Simulation summary

r2SCAN+rVV10 predicts that the Zr-for-Nb substitution at a (112̄0)-plane 180° domain wall in the R3c phase of LiNbO₃ (the Y wall, charge -1, defect at (0, 0, 0) of the non-polar parent's rhombohedral cell, one defect per 82 Å² of wall) (remark: not checked against measurements; uncorrected for its images' field, which can attract the wall) has an energy barrier for the domain wall to step through the defect in the easier direction of 0.123 eV, a migration barrier for the domain-wall step through the defect, harder direction of 0.123 eV, an overall activation energy for the domain wall to cross the defect, easier direction of 0.286 eV and a highest overall energy barrier for domain-wall motion past the defect in the harder direction of 0.286 eV.
r2SCAN-D4//ωB97X-D3(BJ) gives the gas-phase dissociative electron attachment e⁻ + SiF3(dmp) → SiF2(dmp) + F⁻ (dmp: 3-dimethylaminopropyl) (remark: not checked against measurements) a thermodynamic threshold (T = 0 K) of 3.39 eV.
HSE06-D3(BJ)//r2SCAN+rVV10 predicts that the reaction Mo(CO)6 → Mo(CO)5* + CO on SiO₂ (amorphous, dried, strained exposed Si, 1.4 free OH/nm²) (1.45 nm² cell) (remark: not checked against measurements; one patch of a glass that a learned potential made; the slab has a lower form) has an adsorbed-product state energy with respect to the isolated reactants of 0.09 eV, a reaction energy to the fully separated products, referenced to the separated reactants of 0.43 eV and a gaseous product desorption energy of 0.34 eV.
LAK on r2SCAN geometries predicts that a Ga atom (with a share of the trapped electrons; neighbours O at 1.85, 1.85 and 1.87 Å; nearest metal Zn at 2.55 Å; 1.63 Å from the defect) at an O vacancy (charge 0; the missing O was bonded to 1 Ga and 2 Zn; nearest metals Zn at 1.4 Å, Zn at 1.6 Å, Ga at 1.6 Å, Zn at 3.5 Å and Ga at 3.6 Å) in low-density amorphous InGaZnO₄ (5.24 g/cm³) (remark: such values missed their lab check; a learned potential made the glass) has a ⁷¹Ga quadrupolar coupling constant C_Q of 9.8 MHz and a quadrupole asymmetry parameter η of 0.41.
PBE0-D3(BJ)//ωB97X-D3(BJ) gives gaseous SiH2Cl (name: chlorosilyl radical) (remark: not checked against measurements) a vertical IP of 8.91 eV, a VEA of 1.05 eV and a vertical electron detachment energy of the anion of 2.38 eV.
HISS gives a Si dangling bond (backed by three Si, a centre of the Pb family) near the interface of SiO2 on Si(110) (0.9 Å into the Si from interface 2) (remark: one site in one model; shallow levels aren't counted) a charge state of lowest formation energy with EF at the silicon valence band edge of 1 e and a q at EF = E_CBM of Si of 0.00 e.
TASK predicts that H interstitial defect in the vicinity of the orthorhombic Hf₀.₅Zr₀.₅O₂(100)/a-SiO₂ interface (1.4 Å into the amorphous SiO2 from interface 2, bonded to 1 O at charge +1, bonded to 1 Hf + 1 Zr at charge -1) (remark: one site in one model; shallow levels aren't counted; its depth differs with its charge) has a stable charge state with the Fermi level at the VBM of orthorhombic Hf₀.₅Zr₀.₅O₂ of 1 e and a most stable charge state for EF at the conduction band minimum of orthorhombic Hf₀.₅Zr₀.₅O₂ of -1 e.
PBE0-D3(BJ)/SMD//B3LYP-D4 predicts that Si(OSiH₃)₂(OH)–CH₃ + HF (aqueous Si–C cleavage, low-k organosilicate cluster model) (3 further explicit waters, etchant at 1 mol/L, associative path) (remark: this method missed its lab check; the change with temperature is unreliable) has a log10(k_Eyring/s⁻¹) per bond at 80 °C with 1 mol/L etchant of -13.9.
LAK + Boltzmann transport with a constant mean free path predicts that LaRh₃Si₂ (Imma, No. 74) (r2SCAN structure, axes c < a < b) (remark: not checked against measurements) has a transverse orbital magnetoresistance Δρ/ρ at Bλ = 100 T nm (averaged over three axes) of 1.6 %, a transverse orbital magnetoresistance Δρ/ρ at Bλ = 1000 T nm (averaged over three axes) of 70 %, a longitudinal Lorentz-force magnetoresistance Δρ/ρ0 (three-axis mean, B × mean free path = 100 T nm) of 0.52 % and a longitudinal Lorentz-force magnetoresistance Δρ/ρ0 (three-axis mean, B × mean free path = 1000 T nm) of 11 %.
r²SCAN predicts that an O atom (bonded to 3 Ga; 3.93 Å from the defect) at interstitial H (charge +1; as a hydroxyl; nearest metals Zn at 2.5 Å, In at 2.5 Å, Ga at 2.5 Å, Zn at 2.6 Å and In at 2.7 Å) in amorphous 1:3:2 indium-gallium-zinc oxide (remark: not checked against measurements; a learned potential made the glass; without the cell's charged background, about 0.2 eV higher per unit of positive charge; with the core hole its sign may differ) has an initial-state O 1s core-level shift (CLS) from the mean O binding energy in the defect-free film of 0.20 eV and an initial-state chemical shift of the O 1s XPS binding energy from the same atom's defect-free value of -0.49 eV.
PBEsol ΔSCF on r2SCAN geometries gives a Sb–Ga defect pair (Sb_Si–Ga_Si) in Si-I (charge 0, atom: Sb with 3 Si at 2.55 Å and 1 Ga at 2.60 Å, part of the defect) (remark: such values missed their lab check, which had only other elements; one k-point can split like atoms by about 0.3 eV) a Sb 3d binding energy minus that of antimony substituting for silicon in charge state +1 of -0.61 eV.
DD-r2SCAN predicts that Zr on Hf's site next to a vacancy of O in monoclinic HfO2 (P21/c) (on the O site with 3 Hf neighbours at a mean 2.08 Å, net spin 1 μB at charge +1 and 0 μB at charge 0, in a metastable form at charge 0) has an offset ΔQ of the potential energy curve minima for charge states +1 and 0 of 3.09 amu^½ Å and a maximum displacement of any atom between the q = +1 and q = 0 geometries of 0.17 Å.
rev-vdW-DF2 gives the band of the symmetric N-H stretch of hydrogen-bonded NH2 bonded to Si (one mode per cell) at the reacting site after the step N-H* + MoF6 → N-MoF5* + HF on β-Si₃N₄(0001) with 6.0 NH₂/nm² and 6.0 NH/nm² (1.5 nm² cell) (remark: not checked against measurements; the product may have lower forms) an integrated IR absorption intensity per cell, polarised along the surface normal of 2.8 km/mol.
r2SCAN with HSE06 band edges + a polaron self-interaction correction gives an In atom occupying an Y lattice site (In_Y) in YAG (Y₃Al₅O₁₂) (remark: such peaks were too low in GaN) an emission maximum assuming radiative electron capture by a center of charge +1 of 3.82 eV.
scalar-relativistic r2SCAN predicts that an isolated system of one neutral cobalt atom and one neutral zirconium atom (lowest electronic state found, the interaction energy over the bare nuclei's repulsion) (remark: not checked against measurements; r2SCAN's free Co atom has a configuration that isn't the lowest in CCSD(T); r2SCAN's free Zr atom has a configuration that isn't the lowest in CCSD(T)) has a ratio of the interatomic potential to the unscreened nuclear Coulomb repulsion at 1.5 Å of 0.000256, a ratio of the interatomic potential to the unscreened nuclear Coulomb repulsion at 1.6 Å of -2.66e-05 and a ratio of the interatomic potential to the unscreened nuclear Coulomb repulsion at 1.8 Å of -0.000286.
DD-r2SCAN gives B on Si's site next to a vacancy of C in 4H-SiC (P63mc) (on the hexagonal site of C and the quasi-cubic site of Si, net spin 0 μB at charge +1 and 1 μB at charge 0, in a metastable form at charge +1) (remark: such values missed their lab check) a Franck–Condon energy EFC in final charge state +1, from the ground-state geometry of initial charge state 0 of 0.52 eV, a mean number of phonons emitted (Huang–Rhys factor) on relaxing in charge state +1 from the charge 0 geometry of 11, a ħΩ (charge +1, +1/0 configuration coordinate) of 40 meV, a Franck–Condon energy EFC in final charge state 0, from the ground-state geometry of initial charge state +1 of 0.47 eV, a mean number of phonons emitted (Huang–Rhys factor) on relaxing in charge state 0 from the charge +1 geometry of 10 and a ħΩ (charge 0, +1/0 configuration coordinate) of 40 meV.
PBEsol + defect scattering theory gives a native Pt interstitial (Ptᵢ) in Pt₂Si (I4/mmm, No. 139) (remark: not checked against measurements; may depend on the cell's size; spin-orbit coupling would change it) an isotropic average of the dilute-limit defect resistivity per at.% of 14.6 μΩ cm per at.%.
r²SCAN predicts that a freestanding [21̄1̄0]-oriented nanowire, 2.12 nm in diameter, of Os (P6₃/mmc, No. 194) (69 atoms per repeat, 300 K, current along the wire) (remark: not checked against measurements; the k-mesh may miscount a channel) has a conductance in the ballistic limit of 55.1 G₀, a ballistic conductance per unit cross-sectional area of 1.21 ×10¹⁵ S/m², a ballistic conductance per unit area normalised by its bulk value of 1.03 and a conductivity ratio σ/σ_bulk assuming equal, constant relaxation times of 0.751.
r2SCAN+rVV10//rev-vdW-DF2 predicts that the dissociation step *Mo(CO)₃ → *Mo(CO)₂ + *CO on the (111) facet of Mo (remark: this method puts whole depositions too far uphill) has a ΔrE for separately adsorbed species of -0.17 eV.
GGA-PBEsol predicts that a (001)-oriented TiO₂/HfO₂ superlattice in the rutile structure (1 and 3 cation planes in turn, stress-free, space group Cmmm, the ideal rutile cell's axes a ≤ b, single domain at 0 K and fixed strain) (remark: the same calculation in r2SCAN+rVV10 missed its lab check; undoped rutile TiO2 comes out much too soft) has a mean static relative permittivity of 54.1, an out-of-plane static dielectric constant of 63.7, an εa(0) of 49.2, a static relative permittivity along the b axis of 49.2 and a static dielectric constant along c of 63.7.
r2SCAN + transition-state theory with a kT/h prefactor gives V_O near an interface of Hf₀.₅Zr₀.₅O₂/SiO₂/Si(001) (0.1 Å into the amorphous Hf0.5Zr0.5O2 from interface 2, the first interface of SiO2 with Hf0.5Zr0.5O2, total charge +1, reaction: H in the O vacancy → the vacancy + H on a nearby anion) (remark: one path at one site in one model; the products have a lower arrangement; not checked against measurements) a log10 of the ZPE-corrected reverse rate constant in s⁻¹ at 125 °C of 8.2 and a log10 of the ZPE-corrected reverse rate constant in s⁻¹ at 400 °C of 10.4.
r2SCAN+rVV10//rev-vdW-DF2 predicts that solid Zr(C17H29)(C7H7) (C17H29 has SMILES CC(C)c1c[c-](C(C)C)c(C(C)C)c1C(C)C, C7H7 has SMILES C1=CC=C[CH-]C=C1) (molecular crystal, space group P21/c, 4 formula units per primitive cell) (remark: the same calculation in rev-vdW-DF2 missed its lab check on differences between like compounds) has a static sublimation energy without vibrational contributions of 140.7 kJ/mol and a sublimation enthalpy at 298 K, estimated as the static lattice energy magnitude minus 2RT of 135.7 kJ/mol.
PBEsol on r2SCAN+rVV10 geometries gives the Ruddlesden-Popper phase Sr₃Ti₂O₇ with 1 Ca substituted for Sr in a cell of 2 formula units (stress-free, space group P1, the ideal Ruddlesden-Popper cell's axes a ≤ b) (remark: this method missed its lab check) an ion-clamped dielectric constant in the a direction of 5.53, an optical dielectric constant along the b axis of 5.53 and an optical permittivity ε∞ along c of 5.27.
r²SCAN gives wurtzite GaN with Y on 16.7% of the cation sites ((0001) film at -2% biaxial strain, one quasi-random Ga40Y8N48 cell, lowest unconstrained path found for polarization reversal in 48 formula units) (remark: not checked against measurements) a ferroelectric switching barrier of 90.7 meV per formula unit.
HSE gives an O vacancy with added NH near the interface of amorphous HfO2 on amorphous In3GaZn2O8 (0.5 Å into the amorphous In3GaZn2O8 from interface 1) (remark: one site in one model; the passivant doesn't stay bonded at the defect; includes a wider rearrangement of the stack; this method missed its lab check) a defect level (+4/0) above EV of a-In₃GaZn₂O₈ of 1.01 eV.
r2SCAN+rVV10//rev-vdW-DF2 predicts that the reaction Ti(CH3NCH2)(N(CH3)2)3* → Ti(N(CH3)2)3* + CH3NCH2* on Si-terminated C49-TiSi2(021) (axes a < c < b) (remark: this method puts whole depositions too far uphill) has a ΔrE for separately adsorbed species of -0.14 eV.
PBEsol ΔSCF on r2SCAN+rVV10 geometries gives an F atom (bonded to Mo, and to Al of the surface) of intact adsorbed MoF6 on amorphous Al2O3 with 7.2 OH per nm² (coverage 0.90 per nm²) (remark: its lab check passed, but had no case like this; one small patch, and a learned potential made the glass; the surface is metastable, as it has a lower form; includes a rearrangement of the slab; at best metastable, as a reacted form is lower; a bond of the surface opens) a F 1s BE (vs. E_vac of the adsorbate-free surface, one-point calibration to experiment) of 690.34 eV.
RPBE gives S replacing Ni at the Σ11 (113)[11̄0] STGB in fluorite-structure NiSi₂ (one solute atom per 0.72 nm²) (remark: not checked against measurements; the solute relaxes over 1 Å off that site) a segregation energy at the most stable site, relative to a substitutional site in bulk NiSi₂ (negative = favorable segregation) of -1.71 eV.
HISS predicts that an O vacancy with added 2 H near the interface of amorphous HfO2 on amorphous InGaZn4O7 (1.0 Å into the amorphous HfO2 from interface 1) (remark: one site in one model; the defect moves or rebonds away from this site; a lower structure may be missing; a nearby site is lower; a lower state of another sort isn't counted; not checked against measurements) has a total energy gain from adding 2 free H atoms, charge state +2 throughout of 3.67 eV.
scalar-relativistic CCSD(T) gives an isolated system of one neutral mercury atom and one neutral thallium atom (lowest electronic state found, relative to the separate atoms) (remark: not checked against measurements) a potential energy of interaction with the atoms 0.45 Å apart of 8384.3 eV, a potential energy of interaction with the atoms 0.9 Å apart of 646.6 eV, a potential energy of interaction with the atoms 1 Å apart of 410.5 eV and a potential energy of interaction with the atoms 1.1 Å apart of 265.8 eV.
r²SCAN gives interstitial-site C at the 70° asymmetric boundary joining (10 6̄ 4̄ 1) and (8 6̄ 2̄ 9̄) grain surfaces in Ru (hcp) (site ranked 19 of 94 from the most stable by a learned potential, 0.99 solute atoms per nm²) a smallest distance between an carbon atom and any ruthenium atom of 1.96 Å, a q_Bader(C solute) of -0.81 e and a C solute Voronoi volume of 10.1 Å3.
RPBE gives the Rh vacancy on CsCl-structured RhAl(100) with Al termination (ideal cut, lowest-energy termination) (remark: the same calculation in r2SCAN missed its lab check on pure metals' adatoms; uses lower magnetic states in which it wasn't relaxed; this ideal face wouldn't be stable in equilibrium) a migration barrier of 0.94 eV.